DFT results

amorphous 3:1:1 indium-gallium-zinc oxide, O atom (bonded to 2 In and 1 Ga; 3.80 Å from the defect) at interstitial H (charge +1; as a hydroxyl; nearest metals In at 2.4 Å, In at 2.5 Å, In at 2.6 Å, Ga at 3.1 Å and In at 3.1 Å) by r²SCAN (remark: not checked against measurements; a learned potential made the glass; without the cell's charged background, about 0.2 eV higher per unit of positive charge; with the core hole its sign may differ) → initial-state oxygen 1s core-electron binding energy minus its mean value in the film without defects 0.28 eV, defect-induced initial-state shift in the O 1s binding energy of the same atom 0.23 eV
bare TiN(100), reaction Mo(NMe2)4 → C8H23MoN4* + H* (by C-H scission, on the surface's metal atoms; Mo(NMe2)4 = tetrakis(dimethylamido)molybdenum) at a full inhibitor layer of bis(dimethylamino)dimethylsilane (bound by SiMe2(NMe2)2 → SiC4H12N* + C2H6N*; 1.1 per nm²), 1.78 nm² cell by optB88-vdW//r2SCAN+rVV10 (remark: not checked against measurements; its electronic state is in doubt; other bonds change too) → ΔE_rxn (separated reactants → adsorbed products) -0.14 eV
Si-O bond-breaking step in wet etching of SiO2 (modeled by the Si(OSiH3)F2-OSiH3 cluster) by liquid water, pure water, 3 explicit water molecules added, via the associative pathway by LC-ωPBE-D3(BJ)/SMD//B3LYP-D4 (remark: this method missed its lab check) → Gibbs free energy of the fourth transition state (Si-O bond cleavage) relative to the separated reactants at 25 °C 47.8 kJ mol⁻¹, Gibbs energy ΔG of the post-reactive complex relative to the reactants at infinite separation (25 °C) 26.3 kJ mol⁻¹
single Ru adatom on the Co(0001) surface alloy with 25 at.% Zn in the outermost layer by RPBE (remark: the added element's arrangement is assumed) → nearest-neighbor Co distance at the saddle point of the minimum-barrier hop 2.24 Å, height above the topmost atom of the clean surface at the saddle point of the lowest-barrier hop 1.48 Å, Bader charge at the transition state of the lowest-barrier hop -0.13 e, adatom spin moment magnitude (Hirshfeld) at the lowest-barrier hopping saddle point 2.07 μB
otherwise clean Si(001)-2×1 under −3.0% in-plane strain, reaction SiH2* → SiH* + H* (decomposition of an adsorbed fragment; the group's H moves to a surface Si atom that is bonded to its site) bridging neighbouring atoms of two dimers in one row (Si and Si), 2.22 nm² surface cell by RPBE//r2SCAN+rVV10 (remark: not checked against measurements) → reaction energy to the product at the most stable site found -0.51 eV
unmodified copper (100), ordered monolayer of the phosphonic acid C12H11O3P (R-PO(OH)2 → RPO3H* + ½ H2, R = biphenyl-4-yl), molecules packed at 3.94 per nm², 2 to a cell by optB88-vdW on rev-vdW-DF2 geometries (remark: not checked against measurements) → grafting energy per molecule from the vapour onto the ungrafted surface (favourable when negative) -2.77 eV
silylated SiO2 (α-cristobalite, (101) face) with 2.4 –OSi(CH₃)₃ and 2.4 residual OH per nm², O atom (in a molecule with no bond to the surface; bonded to H and C; donating an H bond to O) of intact adsorbed HCOOH, adsorbate coverage of 0.61 per nm² by HSE06 ΔSCF on r2SCAN+rVV10 geometries (remark: not checked against measurements; one of several forms of this termination; at best metastable, as a reacted form is lower) → binding-energy shift ΔE_b of the O 1s photoemission peak, taking O attached to both H and C in gas-phase HCOOH as zero -1.88 eV
the gas-phase dissociation MoMeF4⁺ → MoMeF3⁺ + F by ωB97M-V//ωB97X-D3(BJ) (remark: not checked against measurements; a ground state's spin is unsure) → 0 K dissociation energy 3.47 eV
Ti-doped SnO2 (P42/mnm, 6.25% of Sn sites substituted, 1.7×10²¹ cm⁻³), periodic dopants in the neutral charge state, lattice vectors of the r2SCAN-relaxed undoped host, spin-orbit effects omitted by TASK on r2SCAN geometries (remark: not checked against measurements) → impurity scattering potential for electrons (rms matrix element times cell volume) at q = 0.82 Å⁻¹ and 1.90 eV from the conduction band edge 70 eV Å³
amorphous InGaZnO4 (cooled at 3 K/ps), O atom (bonded to 2 Ga and 1 Zn; 2.49 Å from the defect) at an O vacancy holding two H (charge +2; as one H on metal and a hydroxyl; the missing O was bonded to 3 Ga; nearest metals Ga at 1.6 Å, Ga at 2.1 Å, Ga at 2.7 Å, Ga at 2.9 Å and In at 3.4 Å) by r²SCAN (remark: such values missed their lab check; a learned potential made the glass; includes a lasting rearrangement of the glass) → ¹⁷O quadrupolar coupling constant C_Q -4.34 MHz, electric field gradient asymmetry parameter 0.51
tetragonal (P42/nmc) ZrO2:Y with Y at a cation-site fraction of 6.25% and compensating V_O at an O-site fraction of 1.56%, zero pressure, one Zr30Y2O63 SQS by HSE → orientationally averaged ε_∞ 4.67
chlorinated (-111)-oriented slab of monoclinic HfO2 with 9.2 × 10¹⁴ chlorine atoms per cm², reaction Hf* + 4 Cl* + HBr(g) → Hf vacancy + HfCl3Br(g) + HCl(g) at a top Hf atom (originally bonded to 4 O and 3 Cl), 1.31 nm² surface cell by r2SCAN+rVV10 (remark: this method missed its lab check on which materials etch; includes the strain of a crowded layer; may include a rearrangement of the surface) → overall ΔE per removed atom 1.51 eV
gas-phase ligand exchange Pt(acac)2 + BH3 → PtH(acac) + BH2OC(CH3)(CHC(CH3)(O)), acac: acetylacetonate by PBE0-D3(BJ)//ωB97X-D3(BJ) (remark: not checked against measurements) → 298 K activation enthalpy for the singlet channel measured from the separated-reactant asymptote 21.8 kJ mol⁻¹
rutile-type TiO2, (001)-oriented film, in-plane lattice constants fixed to those of MoO2, space group I-4 by GGA-PBEsol (remark: not checked against measurements) → strain energy with respect to the stress-free structure 134.0 meV per formula unit, average in-plane normal stress (positive in tension) 9.0 GPa, biaxial strain (positive = tensile) 5.49 %
amorphous In-Ga mixed oxide with a molar In-to-Ga ratio of 1:2, Ga atom (bonded to 5 O; 3.52 Å from the defect) at interstitial H (charge -1; as H on metal; nearest metals Ga at 1.8 Å, In at 1.9 Å, In at 2.7 Å, Ga at 2.9 Å and Ga at 3.4 Å) by r²SCAN (remark: not checked against measurements; a learned potential made the glass; usually not the lowest form at this charge; without the cell's charged background, about 0.2 eV higher per unit of positive charge; with the core hole its sign may differ) → initial-state gallium 1s core-electron binding energy minus its mean value in the film without defects -0.10 eV, defect-induced initial-state shift in the Ga 1s binding energy of the same atom -0.12 eV
zero-bias junction of FE Hf0.5Zr0.5O2(001) (Pca2_1) with Ti-terminated TiN(111) on both sides, monodomain ordered-alloy film 8 cation layers thick, rock-salt TiN strained into registry with it, atomically sharp interfaces, cubic fluorite taken as zero polarization, N added to the top interface at 1/2 per outermost cation, P_down state (away from the top electrode) by PBEsol with a finer k-mesh on r2SCAN+rVV10 geometries (remark: the same calculation in HSE06 missed its lab check; the film became distorted at an interface) → Φ_n (P pointing away from the interface) 0.98 eV, n-type Schottky barrier with polarisation pointing towards the interface 0.40 eV, hole barrier height for polarization directed away from the interface 3.03 eV, p-type SBH (polarization into the interface) 3.61 eV
product complex of the gas-phase ligand exchange Cu(iPr-amd) + AlCl3 → CuCl + Al(iPr-amd)Cl2, singlet; iPr-amd: N,N'-diisopropylacetamidinate by PBE0-D3(BJ)//ωB97X-D3(BJ) (remark: not checked against measurements) → enthalpy relative to the separated reactants at 298 K -307.3 kJ mol⁻¹
amorphous In-Zn mixed oxide with a molar In-to-Zn ratio of 1:1, O atom (of a hydroxyl; neighbours Zn at 2.13 Å (which has 4 O), In at 2.19 Å (6 O), In at 2.20 Å (6 O); H at 1.010 Å; 1.01 Å from the defect) at interstitial H (charge +1; as a hydroxyl; nearest metals Zn at 2.4 Å, Zn at 2.6 Å, In at 2.6 Å, In at 2.8 Å and In at 3.0 Å) by LAK with a full core hole on r2SCAN geometries (remark: such values missed their lab check; a learned potential made the glass) → O K-edge absorption onset shift relative to the same atom without the defect 1.62 eV, shift of the intensity-weighted mean energy of the O K-edge absorption vs. the same atom with the defect absent 1.34 eV
β-Si3N4 [P63/m], vacancy of N, charge +2, spin 1/2, on the N site with 3 Si at a mean 1.73 Å, about Cs symmetry, nucleus: N with 3 Si at 1.68 to 1.76 Å, 1.68 Å from the atom with the most spin, mean of 2 alike by HSE (remark: this charge is never the stable one) → ¹⁴N Fermi contact hyperfine constant 12.9 MHz, dipolar hyperfine coupling T of ¹⁴N (A∥ = A_iso + 2T) 2.19 MHz, e²Qq/h (¹⁴N) -1.95 MHz, asymmetry parameter η 0.22, spin-up minus spin-down electron count in the atom's Voronoi cell 0.044 electrons, PAW-sphere s spin population of the atom 0.005 electrons
W on Hf's site near the interface of amorphous HfO2 on amorphous InGa3Zn2O8, 0.6 Å into the amorphous HfO2 from interface 2, at a site bonded to 6 O by HISS (remark: one site in one model; the same calculation in HSE06 missed its lab check) → effective correlation energy U (negative for negative-U behavior), charge state +1 0.82 eV
vacuum-separated Hf0.5Zr0.5O2 (112) slab containing 8 cation planes and constructed from the tetragonal structure (space group P42/nmc), planes indexed in a 3.6 × 3.6 × 5.2 Å lattice, alternating hafnium and zirconium planes, NH replacing oxygen at 1 site(s) per 37 Å² on each face by r2SCAN+rVV10 (remark: not checked against measurements; it may have no barrier to the lower form; sensitive to the arrangement of H; only metastable) → average bond length d of NH with 2 cation neighbors on the higher-vacuum-level side 2.18 Å, average Bader charge of NH bonded to 2 cations on the surface with the higher vacuum level -1.18 e, mean cation–O bond length for 3-coordinate O on the higher-vacuum-level side 2.15 Å, mean Bader charge on O atoms coordinated to 3 cations on the higher-vacuum-level face -1.31 e
TiO2 (anatase, 24 f.u.) with 2 of the Ti sites occupied by Al and 1 of the O sites vacant, most stable of the configurations tested, unstressed P2/m structure, axes as in ideal anatase with a ≤ b, single-domain constant-strain values at 0 K by GGA-PBEsol (remark: the same calculation in r2SCAN+rVV10 missed its lab check) → effective k value along b over ±1 MV/cm 57.7, b-axis polarization induced by an electric field of 1 MV/cm 5.02 μC/cm2, energy-storage density W at E = 1 MV/cm (E ∥ b) 2.50 J/cm³
AlN(10-10) surface with each top-layer Al capped by one NH2 and each top-layer N by one H, band of the antisymmetric Al-N stretch of NH bonded to three Al (mixed with the skeletal bend at NH bonded to three Al; one mode per cell) at the reacting site after the step N-H* + HfCl4 → N-HfCl3* + HCl, cell area 0.9 nm² by rev-vdW-DF2 (remark: the product may have lower forms) → d_avg of the bonds involved in the stretching mode 1.882 Å
OH-terminated m-ZrO2(-111) (4.5 bridging OH nm⁻²), reacted H2O2 (split into HO2 (on Zr) and H (on O)), adsorbate coverage of 0.75 per nm² by r2SCAN on r2SCAN+rVV10 geometries (remark: other products may be lower) → adsorption-induced vacuum level shift ΔE_vac (relative to the surface without adsorbate) -0.17 eV
Zn + In system (two neutral atoms in free space), lowest-energy state found, with respect to the isolated atoms by scalar-relativistic PBE0 (remark: not checked against measurements) → pair potential V(r) at r = 0.7 Å 679.3 eV, pair potential V(r) at r = 0.8 Å 418.6 eV, pair potential V(r) at r = 0.9 Å 265.6 eV, pair potential V(r) at r = 1 Å 168.9 eV, pair potential V(r) at r = 1.1 Å 105.8 eV, pair potential V(r) at r = 1.2 Å 67.04 eV
Ir(111) (clean surface), Cl atom (bonded to Mo, and to Ir of the surface; Cl-Mo 2.41 Å, Cl-surface Ir 2.39 Å; one of 2 alike) of intact adsorbed MoCl5, adsorbate coverage of 0.98 per nm² by RPBE ΔSCF on r2SCAN+rVV10 geometries (remark: not checked against measurements; may be in another magnetic state) → chemical shift of the chlorine 2p3/2 binding energy relative to chlorine bonded to hydrogen in HCl vapour, corrected by adding the work function of the adsorbate-free surface -3.70 eV
w-Al0.954B0.046N with a 180° domain wall on (10-10), IDB* zigzag wall, one random alloy configuration, 216-site supercell by r2SCAN+rVV10 → mean bond length d_av of Al away from the domain wall 1.886 Å, mean bond length d_av of B away from the domain wall 1.664 Å, average bond length of Al at the domain wall 1.880 Å, average bond length of B at the domain wall 1.655 Å
gaseous Mo(allyl)(CO)2, name: (allyl)dicarbonylmolybdenum by ωB97M-V//ωB97X-D3(BJ) (remark: not checked against measurements) → vertical detachment energy (VDE) of the anion 2.01 eV
N + In system (two neutral atoms in free space), lowest-energy state found, with respect to the isolated atoms by scalar-relativistic CCSD(T) (remark: not checked against measurements) → pair potential V(r) at r = 1.6 Å 1.097 eV, pair potential V(r) at r = 1.8 Å -0.788 eV, pair potential V(r) at r = 2 Å -1.452 eV
gas-phase reaction TaI5 + H2S → TaI4(SH) + HI by PBE0-D3(BJ) (remark: not checked against measurements; the saddle lies below the separated products; the barrier from the reactants' complex may be much higher) → single-step enthalpy of the transition state relative to separated reactants at 298 K 8.4 kJ mol⁻¹, single-step activation entropy from isolated reactants at T = 298 K, p = 1 bar -153 J/(mol K)
Kr + Os system (two neutral atoms in free space), collision: head-on, energy: CM frame, electronic state: lowest found by scalar-relativistic Hartree-Fock (remark: not checked against measurements) → turning-point distance for a collision energy of 300 eV 0.942 Å, turning-point distance for a collision energy of 1000 eV 0.693 Å, turning-point distance for a collision energy of 3000 eV 0.511 Å
amorphous In-Ga-Zn oxide (In:Ga:Zn = 5:1:6), O atom (neighbours Zn at 1.89 Å (which has 3 O), Zn at 2.03 Å (4 O), Zn at 2.05 Å (4 O), In at 2.08 Å (5 O); 3.24 Å from the defect) at an O vacancy (charge +1; the missing O was bonded to 1 In, 1 Ga and 2 Zn; nearest metals Zn at 1.8 Å, Zn at 1.8 Å, In at 2.6 Å, Ga at 2.9 Å and Zn at 3.5 Å) by HSE06 on r2SCAN geometries (remark: not checked against measurements; a learned potential made the glass; it may ionize in a larger cell; this form is never the stable one in HSE06) → ¹⁷O a_iso -40.1 MHz, ¹⁷O hyperfine tensor eigenvalue closest to zero -34.7 MHz, principal value of A(¹⁷O) with the second-largest magnitude -35.1 MHz, ¹⁷O hyperfine coupling A_zz (largest-magnitude principal value) -50.5 MHz